Computed values

Calculations on hafnium ditelluride (P-3m1) with LDA (VWN) yield an average DOS within approximately ±0.2 eV of the Fermi level of 0.309 states/eV per atom and a Fermi velocity averaged over the Fermi surface of 5.216 10⁵ m/s. Calculations on a TiNiSi2(100) slab (Pmn2_1) (thickness t = 5.7 Å) with r²SCAN yield an average DOS within approximately ±0.2 eV of the Fermi level of 0.690 states/eV per atom. With GGA-PBEsol, we obtain for Th2SiGe (Pmc2_1) an average DOS within approximately ±0.2 eV of the Fermi level of 0.617 states/eV per atom. With r²SCAN, we obtain for LiSc (P4/nmm) an average DOS within approximately ±0.2 eV of the Fermi level of 1.184 states/eV per atom. Calculations on a (311) surface slab of AuGe2 (thickness: approx. 8 Å) with GGA-PBEsol (remark: doubtful) yield an average DOS within approximately ±0.2 eV of the Fermi level of 0.341 states/eV per atom. With GGA-PBE, we obtain for FePtSi4 (R-3m) an average DOS within approximately ±0.2 eV of the Fermi level of 0.439 states/eV per atom. Calculations on a MnP-type palladium monosilicide(010) slab (thickness t = 5.2 Å) with rev-vdW-DF2 yield an average DOS within approximately ±0.2 eV of the Fermi level of 0.400 states/eV per atom. Calculations on the (111) surface of LuIn3 (Pm-3m) (10.3 Å film) with PBE+D3 (remark: doubtful) yield an average DOS within approximately ±0.2 eV of the Fermi level of 0.469 states/eV per atom. Calculations on an AgInBi(010) slab (Imm2) (thickness t = 4.2 Å) with r²SCAN yield an average DOS within approximately ±0.2 eV of the Fermi level of 0.733 states/eV per atom. With GGA-PBEsol, we obtain for a (100) surface slab of Ta3B2 (thickness: approx. 9 Å) an average DOS within approximately ±0.2 eV of the Fermi level of 0.527 states/eV per atom. Calculations on a (110) surface slab of CoFe (thickness: approx. 8 Å) with GGA-PBEsol yield an average DOS within approximately ±0.2 eV of the Fermi level of 0.705 states/eV per atom, a spin polarization P close to the Fermi level of -56.04 % and a largest local spin magnetic moment μ_spin of 2.831 μ_B. Calculations on a Mn2CoO3(001) slab (Immm) (thickness t = 8.9 Å) with GGA-PBEsol yield an average DOS within approximately ±0.2 eV of the Fermi level of 0.793 states/eV per atom, a spin polarization P close to the Fermi level of -11.69 % and a largest local spin magnetic moment μ_spin of 3.773 μ_B.